First-principles data

rhombohedral Al4PAs2Sb (space group R3m)
functional: AM05
electron band mass: 0.34 mₑ

monoclinic In3GaTe4 (space group Pm), nanosheet, 2 layers
functional: DFT-LDA
electron band mass: 0.12 mₑ

tetragonal Al3As2Sb (space group I-4m2)
functional: DFT (r2SCAN)
remark: doubtful
electron band mass: 0.34 mₑ

tetragonal MgHgCd2Te4 (space group I-4)
functional: WC
electron band mass: 0.06 mₑ

orthorhombic CsK3Ag4Ti2Te8 (space group Amm2)
functional: DFT (r2SCAN)
electron band mass: 1.02 mₑ

trigonal In3Ga9Te2SeS9 (space group P31m)
functional: PBE+D3(BJ)
electron band mass: 0.16 mₑ

BaPbSn2O6 (space group Pmm2)
functional: DFT (PBE)
electron band mass: 0.22 mₑ

La2LuYO6 (space group Pm)
functional: DFT (PBEsol)
electron band mass: 1.29 mₑ

Al2InGa9N12 (space group Cm)
functional: rev-vdW-DF2
electron band mass: 0.18 mₑ

SrPbHfTiO6 (space group I-4)
functional: DFT (PBE)
remark: doubtful
electron band mass: 0.85 mₑ

orthorhombic Ba2Pb2Hf2ZrTiO12 (space group Fmmm)
functional: DFT (PBE)
electron band mass: 0.87 mₑ

hexagonal boron nitride (space group P-6m2)
functional: WC
electron band mass: 0.84 mₑ

AsI3 (space group R-3)
functional: PBE+D3(BJ)
electron band mass: 0.47 mₑ

WMoTe4 (space group Cm)
functional: r2SCAN+rVV10
remark: doubtful
electron band mass: 0.53 mₑ

monoclinic Al5P2As3 (space group Cm)
functional: DFT (PBEsol)
remark: doubtful
electron band mass: 0.31 mₑ

PtS2 (space group P-3m1), sheet, 4 layers
functional: rev-vdW-DF2
electron band mass: 0.38 mₑ